Computed values

compound; space group; case; theory; remark; result
gaseous CoMe(CO)2; -; name: dicarbonyl(methyl)cobalt; binary-encounter-Bethe (BEB) theory on G0W0 levels//ωB97X-D3(BJ); not checked against measurements; "total ionisation cross section σ_ion for 10 eV electrons 0.328 Å²; total ionisation cross section σ_ion for 12 eV electrons 0.894 Å²; total ionisation cross section σ_ion for 15 eV electrons 2.00 Å²; total ionisation cross section σ_ion for 20 eV electrons 4.28 Å²; total ionisation cross section σ_ion for 30 eV electrons 8.24 Å²; total ionisation cross section σ_ion for 50 eV electrons 11.9 Å²"
HfO₄Zr; Pc; N replacing O paired with Al replacing Zr (N_O–Al_Zr), polar orthorhombic phase, Hf and Zr in alternate (001) planes, charge +1, spin 1/2, on the O site with 1 Hf and 2 Zr at a mean 2.11 Å, about C1 symmetry, nucleus: Zr with 7 O at 2.09 to 2.31 Å, 3.13 Å from the atom with the most spin; PBEsol on HSE06 geometries; "the isotropic part is numerically unsure by about 3 MHz; the isotropic part lacks core polarization"; a_iso(⁹¹Zr) -18.3 MHz
zinc-blende AsGa; -; interstitial H paired with O replacing As (Hᵢ–O_As), net spin 1 μB at charge +1 and 0 μB at charge 0, in a metastable form at charge 0; HISS; "one charge is never the lowest (negative U); it has rearranged away from the named sites; one vibration describes it poorly; from an extrapolated curve; such values missed their lab check"; Huang–Rhys factor on the q = +1 potential energy surface, starting from the q = 0 structure 75
Si (001) (2×1 phase, H-capped elsewhere); -; "band of the antisymmetric Si-C stretch of C bonded to four Si (mixed with the Si-Cl stretch of Cl bonded to Si; the lower in wavenumber of 2 such; one mode per cell) at the reacting site after the step SiH2Cl2(g) → SiH2Cl* + Cl* (at the two atoms of one dimer (bare Si and bare C)), 2.4 nm² cell"; rev-vdW-DF2; the product may have lower forms; average interatomic distance in the bonds that stretch 1.994 Å
*IrF₆ → *IrF₅ + *F on Ir(211) predosed with fluorine to 11.0 atoms nm⁻²; -; 1.09 nm² cell; r2SCAN+rVV10//rev-vdW-DF2; "the same calculation in rev-vdW-DF2 missed its lab check on clean surfaces' barriers; the layer rearranges into a higher form than its reference, and a lower one may exist; the barrier may be too high, as the path starts above the reactants' lowest state; a lower path, on which other bonds change too, may exist"; barrier height from the adsorbed reactant to the transition state 1.10 eV
CTa₂; P3̄m1; interstitial O (Oᵢ), under 1 bar each of H2O and H2, if no compound forms; r2SCAN+rVV10 on rescaled r2SCAN geometries; "not checked against measurements; beyond the dilute limit, so only a formal value"; log10 of the oxygen solubility (atoms per host atom) at 100 °C -1.7
SiMe3(NHSiMe3) adsorbed on α-cristobalite SiO2(101) with 4.9 F per nm²; -; coverage 0.61 per nm², intact; rev-vdW-DF2//r2SCAN+rVV10; not checked against measurements; adsorption energy (negative if bound) -0.50 eV
ZnF₂(110); -; ligand transfer F* + NbCl5 → Cl* + NbFCl4, which hands Cl to a top Zn atom (originally bonded to 5 F), 1.65 nm² cell; rev-vdW-DF2//r2SCAN+rVV10; "r2SCAN+rVV10 missed its lab check on barriers; a higher saddle may lie on the way; a lower path may exist; a more strongly bound state lies off this path; the product has a lower form; the saddle may be that of another motion"; largest cumulative energy rise from any state to a later one on the reaction and desorption pathway 1.41 eV
a-In–Ga–Zn–O with cation ratio In:Ga:Zn = 3:1:1; -; "Zn atom (neighbours O at 1.98, 2.02 and 2.05 Å; H at 1.63 Å; nearest metal Ga at 2.90 Å; 1.63 Å from the defect) at interstitial H (charge -1; as H on metal; nearest metals Zn at 1.6 Å, Ga at 1.8 Å, In at 3.1 Å, In at 3.3 Å and In at 3.3 Å)"; HSE06 on r2SCAN geometries; "such values missed their lab check; a learned potential made the glass; usually not the lowest form at this charge"; "electric quadrupole interaction constant C_Q(⁶⁷Zn) -11.5 MHz; asymmetry ηQ of the quadrupole coupling tensor 0.22"
MnCl₂(101̄4); -; reaction Mn(PEt3)* + 2 Cl* → Mn vacancy + MnCl2(PEt3)(g) at a top Mn atom (originally bonded to 5 Cl), 1.58 nm² cell; r2SCAN+rVV10; not checked against measurements; desorption energy of the etching product 2.99 eV
alpha-Al₂O₃; -; Cl replacing O paired with Ca replacing Al (Cl_O–Ca_Al), in its lowest form at each charge; HSE; not checked against measurements; "change in defect formation energy at -1.5% volumetric strain under hydrostatic deformation, charge state 0 542 meV; change in defect formation energy at +1.5% volumetric strain under hydrostatic deformation, charge state 0 -533 meV; change in defect formation energy at -2% biaxial strain in the (001) plane for charge state 0 1349 meV; change in defect formation energy at +2% biaxial strain in the (001) plane for charge state 0 -1298 meV; change in defect formation energy at -1% strain under uniaxial stress along [100] for charge state 0, most favorable orientation 206 meV; change in defect formation energy at +1% strain under uniaxial stress along [100] for charge state 0, most favorable orientation -250 meV"
anatase O₂Ti; I4₁/amd; Y replacing Ti paired with Al replacing Ti (Y_Ti–Al_Ti), charge 0, atom: O with 1 O at 1.50 Å, 1 Al at 1.90 Å, 1 Ti at 2.13 Å and 1 Y at 2.28 Å, 1.9 Å from the defect; r²SCAN; -; "ground-state q_Bader(O) -0.81 e; change in O Bader charge relative to the perfect crystal 0.35 e"
amorphous InGaZnO₄ surface model (OH coverage = 6.9 nm⁻²); -; "band of the rock of SiH3 bonded to O (mixed with the skeletal bend at SiH3 bonded to O; 2 modes per cell) at the reacting site before the step O-SiH3* + H2O → O-SiH2(OH)* + H2 (earlier: SiH3(NiPr2) binds at O-H and loses NiPr2 as HNiPr2), 1.2 nm² cell"; rev-vdW-DF2; "such values missed their lab check in r2SCAN+rVV10; one small patch, and a learned potential made the glass"; intensity-weighted band center in the harmonic approximation 703 cm⁻¹
amorphous In-Ga-Zn oxide (In:Ga:Zn = 2:1:2); -; "O atom (bonded to 2 In, 1 Ga and 1 Zn; 3.25 Å from the defect) at interstitial H (charge -1; as H on metal; nearest metals Zn at 1.6 Å, In at 1.9 Å, Ga at 3.4 Å, Zn at 3.5 Å and Zn at 3.5 Å)"; LAK on r2SCAN geometries; "such values missed their lab check; a learned potential made the glass; usually not the lowest form at this charge"; ¹⁷O quadrupole coupling C_Q (eQV_zz/h) -1.88 MHz
the reaction CH3OH* → CH3O* + H* on Mo(321) precovered with 2.4 (Cp) per nm²; -; 1.67 nm² cell; rev-vdW-DF2; "this method missed its lab check on clean surfaces' barriers; the layer has a lower arrangement that the search missed; any barrier to entering the layer is left out"; transition-state energy referenced to the vapor-phase reactant -0.39 eV
HCl attack on an Al(NH₂)₂(NH₃)-NHAl(NH₂)₂(NH₃) cluster representing AlN with Al–N bond rupture in aqueous medium; -; 3 further explicit waters, etchant at 1 mol/L, its parts already together, direct path with no adduct; ωB97M-V/C-PCM//B3LYP-D4; "this method missed its lab check; the metal has fewer neighbors than in many solids, so may react far more easily than its film; the metal may hold too few waters; ωB97M-V's barriers on metals are below measured ones; forms with a further bridge, which can be much lower, were left out"; "Gibbs free energy of activation ΔG‡ at 25 °C for the greatest climb from the reactants or any previously reached minimum 105.8 kJ/mol; log₁₀(k_TST/s⁻¹) per bond (25 °C, [preassociated etchant] = 1 M) -5.7"